Calculated properties

We ran LAK on r²SCAN geometries on ZnSe (F-43m) with Li on 6.25% of the Zn sites (1.4×10²¹ cm⁻³) (periodic array of neutral dopants, at the undoped r2SCAN lattice, no spin-orbit coupling) (remark: not checked against measurements) and found that its dopant scattering potential for holes (rms matrix element times cell volume, between states 0.78 Å⁻¹ apart and 0.21 eV from the band edge) is 29 eV Å³.